Q: What does r2SCAN with semicore states give for an O atom (bonded to 2 Ga and 1 Zn at 1.85 to 2.06 Å) in amorphous multicomponent oxide with In, Ga and Zn cations in a mole ratio of 1:1:2 (quenched, defect-free, sample ID 3) (remark: such values missed their lab check; a learned potential made the glass)?
A: The NQCC C_Q for ¹⁷O is 1.71 MHz.

Q: What does B2GP-PLYP-D3(BJ)//ωB97X-D3(BJ) give for the gas-phase dissociative electron attachment e⁻ + Ir(OMe) → Ir + OCH3⁻ (remark: not checked against measurements)?
A: The reaction threshold energy from thermochemistry at 0 K is 1.36 eV.

Task: estimate the r2SCAN on HSE06 geometries result for a Sn dopant on a Zr site (Sn_Zr) in monoclinic ZrO₂ (P2₁/c, monoclinic) (charge +1, spin 1/2, about C1 symmetry, nucleus: O with 2 Zr at 2.07 to 2.10 Å and 1 Sn at 2.11 Å, 2.71 Å from the atom with the most spin) (remark: in a test radical the isotropic part was over 25% off the all-electron value).
Answer: isotropic part of the ¹⁷O hyperfine tensor -8.26 MHz and ¹⁷O axial hyperfine parameter b with A∥ = a + 2b -10.7 MHz

Q: What does HSE06 give for a Rh dopant on a Si site (Rh_Si) in β-Si₃N₄ (P6₃/m, hexagonal) (lowest-energy configuration for each charge state) (remark: the supercell may bias an open shell's anisotropy; a doubtful electronic state; it may have changed its form; not checked against measurements)?
A: The defect level E(0/-1) − Ev, (001) biaxial strain of -2% is 2.310 eV.

Q: What does HSE06 on r2SCAN geometries give for a Zn atom (bonded to 4 O; 3.99 Å from the defect) at interstitial H (charge +1; as a hydroxyl; nearest metals Ga at 2.5 Å, In at 2.6 Å, In at 2.7 Å, In at 2.9 Å and Ga at 2.9 Å) in InGaZnO₄ with an amorphous structure (remark: such values missed their lab check; a learned potential made the glass; includes a lasting rearrangement of the glass)?
A: The C_Q(⁶⁷Zn) is 13.8 MHz.

Task: estimate the PBE0-D3(BJ)//ωB97X-D3(BJ) result for the gas-phase dissociation GeF4(PMe3) → GeF3(PMe3) + F (remark: not checked against measurements).
Answer: energy required to break the bond at T = 0 K 5.03 eV

Task: estimate the PBE0-D3(BJ) result for the gas-phase reaction ZnMe(OSiH3) → Zn(OSiH3) + Me.
Answer: Zn-C bond length to the leaving ligand in the reactant 1.900 Å, total Mayer-Wiberg bond order to the leaving ligand 0.70, inverse compliance constant of the breaking bond 249 N/m, net charge on the dissociating ligand in the undissociated reactant from Bader analysis -0.32 e and vertical bond dissociation energy, electronic energy only 360 kJ/mol

Q: What does HSE06 on r2SCAN geometries give for a Zn atom (bonded to 5 O; to 4 O without the defect; 2.46 Å from the defect) at interstitial H (charge +1; as a hydroxyl; nearest metals Zn at 2.5 Å, Zn at 2.5 Å, Zn at 2.5 Å, In at 2.6 Å and Zn at 3.1 Å) in amorphous multicomponent oxide with In, Ga and Zn cations in a mole ratio of 1:3:6 (remark: such values missed their lab check; a learned potential made the glass)?
A: The C_Q(⁶⁷Zn) is -10.7 MHz.

Q: What does r2SCAN on r2SCAN+rVV10 geometries give for a surface Si atom (bonded to Si and 2 Ge, and to O of the adsorbate; 0.1 Å below the adsorbate-free surface's top heavy atom) beside reacted CF3COOH (turned into C2H2F3O2 (with H from the slab, on Si)) on (2×1)-reconstructed Si₀.₅Ge₀.₅(100) with each dimer atom capped by a single H (at a coverage of 0.82/nm²) (remark: one random arrangement of the alloy; other products may be lower)?
A: The net Bader charge of the silicon atom in the ground state is 1.01 e and the Bader atomic charge q(Si) in the core-hole final state, hole charge counted is 0.16 e.

Task: estimate the ωB97M-V//ωB97X-D3(BJ) result for the neutral loss of O from rearranged gaseous IrOBr₄⁺ yielding the fragment ion IrBr₄⁺ (remark: not checked against measurements).
Answer: energy of dissociation at 0 K 2.62 eV

Task: estimate the B2GP-PLYP-D3(BJ)//ωB97X-D3(BJ) result for the gas-phase dissociative electron attachment e⁻ + SiH2(NHtBu) → SiH(NHtBu) + H⁻ (remark: not checked against measurements).
Answer: reaction threshold energy from thermochemistry at 0 K 1.62 eV

Task: estimate the CCSD(T)//ωB97X-D3(BJ) result for gaseous As(iPr)Cl2 (name: dichloro(isopropyl)arsine) (remark: not checked against measurements).
Answer: adiabatic IE 9.10 eV, adiabatic electron affinity (AEA) 1.38 eV and anion VDE 3.33 eV

Q: What does ωB97M-V//ωB97X-D3(BJ) give for gaseous MoOCl2 (name: dichlorooxomolybdenum) (remark: not checked against measurements)?
A: The vertical ionization potential is 9.66 eV, the adiabatic IE is 9.34 eV, the vertical EA is 2.08 eV, the adiabatic electron affinity (AEA) is 2.21 eV and the anion VDE is 2.28 eV.

Task: estimate the RPBE on r2SCAN+rVV10 geometries result for one Ta atom adsorbed on free-standing monolayer h-BN perforated by a six-atom (one-ring) hole (remark: the same calculation in r2SCAN+rVV10 missed its lab check).
Answer: binding energy at the global-minimum site with respect to the free atom, positive if bound 7.50 eV and ΔE at the most stable site, relative to an adatom on the defect-free sheet -7.40 eV

Task: estimate the HSE06 on r2SCAN geometries result for an O atom (bonded to 1 In, 1 Ga and 1 Zn at 1.85 to 2.19 Å) in amorphous multicomponent oxide with In, Ga and Zn cations in a mole ratio of 4:2:3 (quenched, defect-free, sample ID 3) (remark: such values missed their lab check; a learned potential made the glass).
Answer: NQCC C_Q for ¹⁷O 5.89 MHz

Q: What does r2SCAN + Boltzmann transport with a constant mean free path give for CaCd2 (P63/mmc) (r2SCAN structure) (remark: this method missed its lab check)?
A: The weak-field ordinary Hall coefficient at 295 K with the magnetic field along the a axis is 11.3 ×10⁻¹⁰ m³/C, the initial slope dρ_H/dB of the ordinary Hall resistivity at 295 K for B ∥ c (negative if electron-like) is 2.39 ×10⁻¹⁰ m³/C and the orientation-averaged normal Hall coefficient at 295 K (low field, negative for n-type conduction) is 8.34 ×10⁻¹⁰ m³/C.